## gaseous In(NEtMe)3, name: tris(ethylmethylamido)indium
binary-encounter-Bethe (BEB) theory on G0W0 levels//ωB97X-D3(BJ) results
remark: not checked against measurements
⟨σ_ion v⟩ for Maxwellian electrons at kT_e = 2 eV: 1.7e-15 m³/s
⟨σ_ion v⟩ for Maxwellian electrons at kT_e = 3 eV: 1e-14 m³/s
⟨σ_ion v⟩ for Maxwellian electrons at kT_e = 5 eV: 5.9e-14 m³/s
⟨σ_ion v⟩ for Maxwellian electrons at kT_e = 10 eV: 2.9e-13 m³/s

## gaseous SiCl3(acac), name: (acetylacetonato)trichlorosilane
binary-encounter-Bethe (BEB) theory on G0W0 levels//ωB97X-D3(BJ) results
remark: not checked against measurements
⟨σ_ion v⟩ for Maxwellian electrons at kT_e = 2 eV: 5.7e-16 m³/s
⟨σ_ion v⟩ for Maxwellian electrons at kT_e = 3 eV: 5.1e-15 m³/s
⟨σ_ion v⟩ for Maxwellian electrons at kT_e = 5 eV: 3.5e-14 m³/s
⟨σ_ion v⟩ for Maxwellian electrons at kT_e = 10 eV: 1.9e-13 m³/s

## gaseous TiCpMe, name: (cyclopentadienyl)(methyl)titanium
binary-encounter-Bethe (BEB) theory on G0W0 levels//ωB97X-D3(BJ) results
remark: not checked against measurements
⟨σ_ion v⟩ for Maxwellian electrons at kT_e = 2 eV: 1.3e-15 m³/s
⟨σ_ion v⟩ for Maxwellian electrons at kT_e = 3 eV: 7.3e-15 m³/s
⟨σ_ion v⟩ for Maxwellian electrons at kT_e = 5 eV: 3.6e-14 m³/s
⟨σ_ion v⟩ for Maxwellian electrons at kT_e = 10 eV: 1.6e-13 m³/s

## gaseous B(GeH3)Cl2, name: dichloro(germyl)borane
binary-encounter-Bethe (BEB) theory on G0W0 levels//ωB97X-D3(BJ) results
remark: not checked against measurements
⟨σ_ion v⟩ for Maxwellian electrons at kT_e = 2 eV: 2.5e-16 m³/s
⟨σ_ion v⟩ for Maxwellian electrons at kT_e = 3 eV: 2.5e-15 m³/s
⟨σ_ion v⟩ for Maxwellian electrons at kT_e = 5 eV: 1.8e-14 m³/s
⟨σ_ion v⟩ for Maxwellian electrons at kT_e = 10 eV: 9.6e-14 m³/s

## gaseous SO2Br, name: bromodioxosulfur
binary-encounter-Bethe (BEB) theory on G0W0 levels//ωB97X-D3(BJ) results
remark: not checked against measurements
⟨σ_ion v⟩ for Maxwellian electrons at kT_e = 2 eV: 1.4e-16 m³/s
⟨σ_ion v⟩ for Maxwellian electrons at kT_e = 3 eV: 1.4e-15 m³/s
⟨σ_ion v⟩ for Maxwellian electrons at kT_e = 5 eV: 1e-14 m³/s
⟨σ_ion v⟩ for Maxwellian electrons at kT_e = 10 eV: 6e-14 m³/s

## gaseous Ru(chd)(CO)3, name: tricarbonyl(1,3-cyclohexadiene)ruthenium
binary-encounter-Bethe (BEB) theory on G0W0 levels//ωB97X-D3(BJ) results
remark: not checked against measurements
⟨σ_ion v⟩ for Maxwellian electrons at kT_e = 2 eV: 1.1e-15 m³/s
⟨σ_ion v⟩ for Maxwellian electrons at kT_e = 3 eV: 7.2e-15 m³/s
⟨σ_ion v⟩ for Maxwellian electrons at kT_e = 5 eV: 4.2e-14 m³/s
⟨σ_ion v⟩ for Maxwellian electrons at kT_e = 10 eV: 2.1e-13 m³/s

## gaseous HfCpMe3, name: (cyclopentadienyl)trimethylhafnium
binary-encounter-Bethe (BEB) theory on Hartree-Fock orbitals with an ωB97M-V threshold results
remark: not checked against measurements
⟨σ_ion v⟩ for Maxwellian electrons at kT_e = 2 eV: 9.1e-16 m³/s

## gaseous ClNO, name: nitrosyl chloride
binary-encounter-Bethe (BEB) theory on G0W0 levels//ωB97X-D3(BJ) results
remark: not checked against measurements
⟨σ_ion v⟩ for Maxwellian electrons at kT_e = 2 eV: 1.2e-16 m³/s
⟨σ_ion v⟩ for Maxwellian electrons at kT_e = 3 eV: 1.1e-15 m³/s
⟨σ_ion v⟩ for Maxwellian electrons at kT_e = 5 eV: 7.7e-15 m³/s
⟨σ_ion v⟩ for Maxwellian electrons at kT_e = 10 eV: 4.2e-14 m³/s